In3GaPAs3 [P3m1, No. 156] | rMS-RPBEl | calculated E_gap 0.0 eV
MgCd2SnS4 [Imm2] | HSE06 | calculated E_gap 0.7 eV
Li9BiSb2 [Immm], +1.5% biaxial strain in the (001) plane | DD-r²SCANH (remark: doubtful: the step to a band edge, which was taken from another method's bands, may not hold here) | calculated E_gap 1.3 eV
Ti3Ga3Al2 [Pmmm, No. 47] | HSEsol | calculated E_gap 0.0 eV
LuPd5Al2 [I4/mmm] | optB86b-vdW | calculated E_gap 0.0 eV
C14H14I2N2OZn [P-1, No. 2] | GW (G0W0 from PBEsol) | calculated E_gap 3.9 eV
chalcopyrite CuGaS2 [I-42d, No. 122], ε_biax = -3.6% in the (110) plane | HSE06 | calculated E_gap 2.4 eV [experiment: unstrained CuGaS2 (I-42d): band gap 2.53 eV]
Ag2PdF3Br [Amm2, No. 38], same cell size and shape as K2PdF3Br | WC | calculated E_gap 0.7 eV
Cl [P21/c, No. 14] | GW (G0W0 from PBE) | calculated E_gap 4.7 eV
Al6N2P3As [P3m1, No. 156], +2% (0001) biaxial strain, out-of-plane dimension fixed | LDA | calculated E_gap 0.0 eV
trirutile Cr2TeO6, non-spin-polarized | r²SCAN | calculated E_gap 0.0 eV
RbAgHgSe2 [I-4m2, No. 119], same cell size and shape as RbAgHgTe2 | mBEEF | calculated E_gap 0.4 eV